First-principles data

[one-shot HSE06 on r2SCAN+rVV10 orbitals and geometries] free-standing HfO2 slab (parent phase: antipolar orthorhombic Pbca, orientation: (100), cation layers: 6), indexed on a 10.0 × 5.2 × 5.0 Å cell, with 2 NH3 taken up on each face per 26 Å² cell (remark: not checked against measurements; the lowest empty level may be a vacuum state; sensitive to the arrangement of H; the k-mesh can miss a band edge): χ (mean of both faces) = 0.62 eV, calculated band gap Eg (counting any surface states) = 4.91 eV
[one-shot HSE06 on r2SCAN+rVV10 orbitals and geometries] a free-standing (011) film of 8 cation layers cut from polar orthorhombic (Pca21) Hf0.5Zr0.5O2, polar axis c, Hf and Zr in alternate planes, with 1 H2O taken up on each face and 1 × (H⁺ taken off on the positive face and H⁺ added on the negative face) per 37 Å² cell (remark: not checked against measurements; sensitive to the arrangement of H; the k-mesh can miss a band edge): E_vac − E_CBM(bulk) at the positive polar face = 2.35 eV, bulk-based EA of the negatively polarized surface = 2.09 eV
[r2SCAN+rVV10] a free-standing (111) film of 5 cation layers cut from cubic (Fm-3m) ZrO2, at -3% biaxial strain, bare, held to its symmetry (remark: not checked against measurements; keeps its phase only while its symmetry is held; the k-mesh can miss a band edge): electron affinity from the bulk CBM, averaged over both surfaces = 3.50 eV